## hydroxylated anatase TiO2(001), with 4.7 terminal OH per nm², surface Ti atom (bonded to 5 O, and to O of the adsorbate; 1.5 Å below the adsorbate-free surface's top heavy atom) beside the adsorbed product of the step O-Ti(OMe)3* + H2O → O-Ti(OH)(OMe)2* + MeOH (earlier: Ti(OMe)4 monomer binds at O-H and loses OMe as MeOH), coverage 0.78 per nm²
PBEsol ΔSCF on r2SCAN+rVV10 geometries results
remark: its lab check passed, but had no case like this; the real surface's full reconstruction is left out; the product may have lower forms; less sure for a transition metal in a compound
core-level Ti 2p3/2 binding-energy shift (relative to the substrate's own line): -0.07 eV

## an adatom of Ni on free-standing monolayer GeS (puckered)
r2SCAN+rVV10 results
remark: an unsure charge correction; such values missed their lab check
transition level above valence band (-1/-2): 1.98 eV
transition level below conduction band (-1/-2): 0.00 eV
transition level relative to the vacuum level (-1/-2): -3.36 eV

## otherwise clean GaP(110), reaction AsH3(g) + CH3* → AsH2* + CH4(g) (exchange with a surface group; the molecule's H atom bonds to the surface group's C atom, and the rest of the molecule stays on the surface) at a surface Ga atom, a neighbouring P bears H, 1.25 nm² cell
rev-vdW-DF2//r2SCAN+rVV10 results
remark: not checked against measurements
activation barrier (from the adsorbed state): 1.01 eV
transition-state energy (relative to the separated reactants): 0.34 eV
reverse barrier (from the adsorbed products): 1.40 eV

## amorphous indium gallium zinc oxide with an atomic ratio of In:Ga:Zn = 1:4:1, O atom (bonded to 3 Ga at 1.85 to 1.86 Å), sample 6, generated by quenching, no defect introduced
LAK on r2SCAN geometries results
remark: such values missed their lab check; a learned potential made the glass
quadrupole coupling C_Q of ¹⁷O: 4.67 MHz

## gold [Fm-3m, #225], interstitial N diffusion, N2 atmosphere at 1 bar, treated as a dilute solid solution with no compound precipitation
PBEsol + harmonic transition-state theory on rescaled r2SCAN geometries and vibrations results
remark: the same calculation in r2SCAN missed its lab check on diffusivities
log10 of the permeability in atoms/(m s) (100 °C): -40.3
log10 of the permeability in atoms/(m s) (400 °C): -14.1
log10 of the permeability in atoms/(m s) (800 °C): -1.9

## cubic diamond (Fd-3m) with 1.56% substitution of C by Si (dopant density 2.8×10²¹ cm⁻³), periodic dopants in the neutral charge state, lattice vectors of the r2SCAN-relaxed undoped host, spin-orbit effects omitted
r²SCAN results
remark: not checked against measurements
band velocity relative to the undoped band's (corrected for the array's band folding, conduction band, at the level that one electron per dopant would reach): 0.93
spectral weight kept by the unfolded band (conduction band, at the level that one electron per dopant would reach): 91 %
share of the band on Si (conduction band, at the level that one electron per dopant would reach): 3.4 %
share of the band on the replaced atom before doping (conduction band, at the level that one electron per dopant would reach): 1.6 %

## diamond cubic Si [Fd-3m], Mn on Si's site, neutral, 3 unpaired electrons
HSE06 (partly with r2SCAN force constants) + T-matrix results
remark: not checked against measurements; leaves out scattering by the defect's spin or reorientation; rough, as its electronic state depends on the k-points
lowest resonant phonon-scattering frequency (sharp or broad, from the scattering phase shifts): 1.8 THz

## diamond (carbon), Al-B pair (Al_C–B_C), charge +1, spin 1/2, about Cs symmetry, nucleus: C with 4 C at 1.53 to 1.55 Å, 2.37 Å from the atom with the most spin
PBEsol on HSE06 geometries results
remark: probably depends on the cell's size
isotropic ¹³C hyperfine coupling a: 6.87 MHz
axial ¹³C hyperfine coupling b (A∥ = a + 2b): 3.58 MHz
net spin on the atom (in its Voronoi cell): 0.025 electrons

## fluorite ceric oxide, Ar in an interstitial position (Ar_i), chemical potentials referenced to the elemental phases
rev-vdW-DF2 with HSE06 band edges results
remark: a lower state may be missing; not checked against measurements
formation energy with Fermi level in mid gap: 5.03 eV
most stable charge with Fermi level in mid gap: 0.00 e

## dinickel silicide [Pnma, #62], substitutional Pd on the Ni site (Pd_Ni), most stable of the symmetry-inequivalent sites, chemical-potential limits from the pure elements or the onset of spontaneous vacancies, other compounds neglected
r²SCAN results
remark: not checked against measurements
solution energy (Ni-rich, Pd from bulk Pd): 0.20 eV
solution energy (Si-rich, Pd from bulk Pd): -0.59 eV

## amorphous indium gallium zinc oxide with an atomic ratio of In:Ga:Zn = 4:1:1, O atom (bonded to 2 In and 2 Zn; 3.82 Å from the defect) at two interstitial H from a split H2 (charge 0; as one H on metal and a hydroxyl; the metals nearest to either H are In at 1.8 Å, In at 2.6 Å, In at 2.6 Å, In at 2.6 Å and In at 2.7 Å)
r²SCAN results
remark: such values missed their lab check; a learned potential made the glass
quadrupole coupling C_Q of ¹⁷O: 1.75 MHz
field-gradient asymmetry η: 0.51

## the aqueous cleavage of the Si-N bond of SiF2-NH in the ring SiF2NH(SiH2NH)3 (a cluster model of silicon nitride) by OH⁻, 3 further explicit waters, etchant at 1 mol/L, associative path
B3LYP-D4/C-PCM results
remark: this method missed its lab check; ωB97M-V's Si-N barriers are far below those from measured etch rates
Gibbs energy rise at 25 °C (between the two points that set ωB97M-V's barrier): 54.1 kJ/mol

## monoclinic gallium sesquioxide, Hf-vacancy pair (Hf_Ga–V_Ga), 4-fold O-coordinated Ga site (mean distance 1.84 Å) and 4-fold O-coordinated Ga site (mean distance 1.84 Å), total magnetic moment 1 μB for q = -1 and 0 μB for q = -2, metastable configuration for q = -1
r²SCAN results
remark: it has rearranged away from the named sites; one charge is never the lowest (negative U); from an extrapolated curve; such barriers missed their lab check, and real ones can be far lower
Marcus capture barrier (electron capture at charge -1): 0.64 eV

## monoclinic zirconium(IV) oxide [P21/c, #14], Ga-Ge pair (Ga_Zr–Ge_Zr), energetically preferred configuration in each charge state
HSE results
remark: not checked against measurements
relaxation volume (charge -1, Fermi level at the valence band top): -4.6 Å³
relaxation volume (charge -1, Fermi level at the conduction band bottom): -4.0 Å³
slope of the formation energy with tensile biaxial strain in the (001) plane (charge -1, Fermi level at the valence band top): 229 meV/%
slope of the formation energy with tensile strain under uniaxial stress along [100] (charge -1, Fermi level at the valence band top): 20 meV/%

## (0001)-oriented wurtzite-phase ZnO, surface-hydroxylated to 5.6 bridging OH groups/nm², surface Zn atom (bonded to H and 3 O; 1.4 Å below the adsorbate-free surface's top heavy atom) beside intact adsorbed trisilylamine, surface concentration Γ = 0.92 nm⁻²
r2SCAN ΔSCF on r2SCAN+rVV10 geometries results
remark: its lab check passed, but had no case like this; the slab has an unscreened polarization field; the slab's own field lowers the top's lines by roughly 0.2 eV against the substrate's; at best metastable, as a reacted form is lower; a bond of the surface opens
core-level Zn 2p3/2 binding-energy shift (relative to the substrate's own line): 0.36 eV
initial-state part of the Zn 2p3/2 shift (relative to the substrate's own line): 0.55 eV

## dissociation step *CHCCHCH(O)CC → *CHCCHCHO + *C2 on the (100) facet of Rh
r2SCAN+rVV10//rev-vdW-DF2 results
remark: the same calculation in rev-vdW-DF2 missed its lab check; the saddle has no imaginary mode on a rigid slab
activation barrier from the adsorbed reactant: 1.02 eV

## the gas-phase dissociation Fe(CO)3(py) → Fe(CO)2(py) + CO, py: pyridine
B2GP-PLYP-D3(BJ)//ωB97X-D3(BJ) results
remark: not checked against measurements; spin-contaminated
bond dissociation energy at 0 K: 1.96 eV

## clean NiSi(010) (Pnma setting, b the shortest axis), C atom (bonded to 3 H and Si; one of 2 alike) of intact adsorbed SiMe2Cl2, surface concentration Γ = 0.89 nm⁻²
r2SCAN ΔSCF on r2SCAN+rVV10 geometries results
remark: not checked against measurements; the thin slab distorts; the surface is metastable, as it has a lower form; at best metastable, as a reacted form is lower
initial-state part of the C 1s shift (relative to C bonded to 3 H and Si in gaseous SiMe2Cl2, after adding the adsorbate-free surface's work function): 0.88 eV

## bare Al(111) substrate, ordered monolayer of the alcohol C18H38O (R-OH → RO* + ½ H2, R = octadecyl), 4.84 molecules per square nanometre, with 1 in the computational cell
optB88-vdW on rev-vdW-DF2 geometries results
remark: not checked against measurements; a thicker slab binds a little more weakly
reaction energy per molecule (from the uncoated surface and the gas, negative if favourable): -3.31 eV

## substitutional F on the O site in amorphous Ga-Zn-O (Ga:Zn = 1:1), on a host O site, original nearest neighbours Ga (1.85 Å), Ga (1.89 Å), Zn (2.12 Å) and Zn (2.25 Å)
DD-PBE0 results
remark: a learned potential made the glass; not checked against measurements; one site in one model
transition level below conduction band (+1/-1): 0.29 eV

## aluminium nitride, substitutional Sb on the N site (Sb_N), charge -1, spin 1/2, about Cs symmetry, nucleus: N with 4 Al at 1.86 to 1.92 Å, 1.92 Å from the atom with the most spin, mean of 2 alike
HSE results
net p spin on the atom (in its PAW sphere): 0.027 electrons

## the aqueous cleavage of the Si-N bond of Si(NH2)2(OH)-N(SiH3)2 (a cluster model of silicon nitride) by HF with H3PO4, 3 further explicit waters, etchant at 1 mol/L, its parts already together, associative path
ωB97M-V/SMD//B3LYP-D4 results
remark: this method missed its lab check
electronic energy of the reactant complex relative to the separated reactants: -73.2 kJ/mol
electronic energy of the first transition state relative to the separated reactants (Si-O forms): -79.8 kJ/mol
electronic energy of the first intermediate relative to the separated reactants (adduct): -98.3 kJ/mol
electronic energy of the second transition state relative to the separated reactants (2 H transfers): -68.1 kJ/mol
electronic energy of the second intermediate relative to the separated reactants (adduct): -138.4 kJ/mol
electronic energy of the third transition state relative to the separated reactants (Si-F forms and 2 H transfers): -105.3 kJ/mol

## elemental ruthenium [P63/mmc, #194], pair of substitutional aluminum (replacing ruthenium) and interstitial nitrogen atoms, 96 atoms in the defect-free supercell
RPBE on rescaled r2SCAN geometries results
remark: not checked against measurements; the interaction reaches far, so further shells and periodic images may matter; only an order of magnitude, with no vibrational entropy
log10 of the equilibrium pairing constant (the pairs' concentration over the product of the lone atoms', all per host atom, in dilute solution at 100 °C): 5.5
log10 of the equilibrium pairing constant (the pairs' concentration over the product of the lone atoms', all per host atom, in dilute solution at 400 °C): 3.4

## shorted capacitor of tetragonal (P4mm) BaTiO3 (001) between Ru(0001) electrodes, 11 cation planes thick, ending in BaO, hcp Ru strained to fit the film, single domain, planes counted from the interface that the polarization points away from
r2SCAN+rVV10 results
remark: not checked against measurements; an interface reacted
density of states at the Fermi level in cation plane 7: 2.7e-06 per eV per cation
density of states at the Fermi level in cation plane 8: 0.00035 per eV per cation
density of states at the Fermi level in cation plane 9: 0.00016 per eV per cation
density of states at the Fermi level in cation plane 10: 0.0066 per eV per cation
density of states at the Fermi level in cation plane 11: 0.020 per eV per cation